InB<sub>6</sub>N<sub>4</sub>As<sub>3</sub> (Imm2), (010)-plane biaxial strain: -0.8% by DFT (PBEsol) => electronic density of states near the Fermi level (within about 0.4 eV) 0.085 states/eV per atom, elastic strain energy 1.969 meV atom⁻¹, average of the two in-plane principal stresses (tension taken as positive) -3.779 GPa
IrGe4 (P3121), -1% uniaxial strain along [11-20] by r2SCAN meta-GGA => electronic density of states near the Fermi level (within about 0.4 eV) 0.209 states/eV per atom, elastic strain energy 0.785 meV atom⁻¹, applied uniaxial stress (σ > 0 for tension) -1.522 GPa
Zn<sub>3</sub>SnPb<sub>2</sub>As<sub>3</sub>Sb<sub>3</sub> (Cm) by SG4 => electronic density of states near the Fermi level (within about 0.4 eV) 0.155 states/eV per atom
Sc<sub>2</sub>FeZn<sub>4</sub>Ge<sub>2</sub> (I4/mmm), alternating spin-up and spin-down (110) planes by r2SCAN meta-GGA => electronic density of states near the Fermi level (within about 0.4 eV) 0.389 states/eV per atom, maximum local spin moment 2.337 μ_B
LaMnAl<sub>6</sub> (P4/mmm), nonmagnetic calculation by MS-B86bl => electronic density of states near the Fermi level (within about 0.4 eV) 0.749 states/eV per atom
NiAg<sub>2</sub>Cu<sub>2</sub>Ir<sub>2</sub> (P1), Cm ordering, 82% unlike pairs by HSE06 hybrid DFT => electronic density of states near the Fermi level (within about 0.4 eV) 0.633 states/eV per atom
NiAg (Pmma), alternating spin-up and spin-down (010) planes by HSE06 hybrid DFT => electronic density of states near the Fermi level (within about 0.4 eV) 0.277 states/eV per atom, maximum local spin moment 0.958 μ_B
TaNb (P4/nmm) by DFT (PBEsol) => electronic density of states near the Fermi level (within about 0.4 eV) 1.348 states/eV per atom, energy relative to the ordered Fd-3m structure -8.059 meV atom⁻¹